Simulation summary

| Formula | Space group | Case | Method | Remark | Defect formation energy [eV] |
|---|---|---|---|---|---|
| HfRuGa5 | P4/mmm | Ru_Ga^{0} center (11-fold site), 28-atom simulation cell, with respect to the elemental phases | DFT-r2SCAN | - | 0.59 |
| Y2Pd6B | P4/mmm | Va_Pd^{0} center (13-fold site), 36-atom simulation cell, with respect to the elemental phases | DFT (LDA) | doubtful: it includes the strain energy of another functional's geometry | 2.32 |